First-principles data

Formula & Symmetry & System & Method & Remark & Result & lab value \\
\hline
Zn3PbSe3Te & Pmm2, orthorhombic & - & HSE06 & - & D_calc 5.650 g/cm^3; nearest-neighbor distance averaged over all atoms 2.552 angstrom; length of lattice vector a 4.206 angstrom; b-axis lattice constant 8.726 angstrom; unit-cell parameter c 6.149 angstrom; avg. NN distance at the Zn site (4 neighbors) 2.552 angstrom & - \\
NbOBrI2 & C2/m, monoclinic & - & DD-PBE0 & - & calculated minimum direct energy gap 1.546 eV & - \\
Cr3Ta2 & I4/mmm, tetragonal & - & LAK & - & density of states within about 0.2 eV of the Fermi energy 0.715 states/eV per atom & - \\
Sb4GaN4As & I-4m2, tetragonal & - & vdW-DF-cx & doubtful: it includes the strain energy of another functional's geometry & ΔEf 0.38 eV atom⁻¹ & - \\
Li2TiF6 & P42/mnm & +1.6% biaxial strain in the (100) plane & r2SCAN & - & hole effective mass mh* harmonically averaged over directions 3.723 m_e; strain energy per atom 1.219 meV per atom; average in-plane normal stress (+ tensile, − compressive) 1.593 GPa & - \\
W2ZnLu2Pb2O12 & R-3, rhombohedral & using the Pb2La2ZnW2O12 cell parameters & HSE06 & - & calculated minimum direct energy gap 3.889 eV & - \\
ilmenite-type cadmium metastannate & - & - & PBEsol & - & calculated minimum direct energy gap 1.193 eV & band gap 3.07 eV (ilmenite) \\
SnCd2MgO4 & Imm2, orthorhombic & 20 GPa & PBEsol & - & density of states within about 0.2 eV of the Fermi energy 0.154 states/eV per atom & - \\
FrCs2Ag3Sb2 & R-3m & - & BEEF-vdW & - & C33 26.90 GPa; C44 7.64 GPa; Poisson's ratio (Hill) 0.308; longitudinal sound velocity vl (polycrystalline) 1.999 km/s; polycrystalline shear wave velocity 1.052 km/s; Debye characteristic temperature from elastic data 101.6 K & - \\
Cu3FeHf4 & Pmmm, orthorhombic & +0.8% equibiaxial strain in (001) & PBEsol & - & atomic volume 16.0 Å3/atom & - \\
barium pyroarsenate & C2/m, monoclinic & - & PBEsol & - & ΔEf -2.09 eV atom⁻¹ & - \\
Ce2Cu2Cd & Immm & - & PET-OMat-S (machine-learned potential) & without LO-TO splitting & maximum zone-center phonon frequency (no LO-TO splitting) 165 cm^-1 & - \\
AlGaIn5N7 & R3m, rhombohedral & - & PBEsol & - & electron band mass 0.11 m_e & - \\
Zn4Sn3SeTe6 & C2/m, monoclinic & - & r2SCAN & - & ΔEf -0.25 eV atom⁻¹ & - \\
TiPtTe4 & P2/m & - & SOGGA & doubtful: it includes the strain energy of another functional's geometry & ΔEf -0.43 eV atom⁻¹ & - \\
zirconium trisulfide & Cmcm, orthorhombic & uniaxial strain ∥ [001]: +1.5% & HSE06+D3 & - & electron band mass 0.74 m_e & - \\